Calculated properties

We ran hybrid DFT (HSE06) on O in an interstitial position (O_i) in alpha-Si3N4 (remark: a lower state may be missing; the host's gap may be too narrow; this method missed its lab check) and found that its transition level above valence band (+1/0) is 0.90 eV, its transition level below conduction band (+1/0) is 5.23 eV, its transition level above valence band (0/-2) is 2.57 eV and its transition level below conduction band (0/-2) is 3.56 eV.
When Au in an interstitial position (Au_i) in quartz (SiO2) [P3_221] (in its lowest form at each charge) is calculated with DD-r²SCAN (remark: not checked against measurements), the transition level above valence band (+2/+1) is 2.22 eV, the pressure coefficient of the transition level's height above the valence band (+2/+1) is 86 meV/GPa and the pressure coefficient of the transition level's depth below the conduction band (+2/+1) is 43 meV/GPa.
We ran HSE06 on r²SCAN geometries on an Ni atom dissolved interstitially in amorphous SiO2 (mean over cells' lowest sites) (remark: not checked against measurements; a learned potential made the glass) and found that its transition level above valence band (+2/+1) is 2.26 eV, its transition level above valence band (+1/0) is 5.16 eV and its transition level above valence band (0/-1) is 5.40 eV.
We ran hybrid DFT (HSE06) on substitutional N on the O site in amorphous Ga-Zn-O (Ga:Zn = 2:1) (at an O site originally bonded to Ga at 1.89 Å, Ga at 1.93 Å, Ga at 1.96 Å) (remark: a learned potential made the glass; not checked against measurements, and a related check on crystals missed; one site in one model; includes a lasting rearrangement of the glass) and found that its transition level above valence band (+1/-1) is 1.26 eV.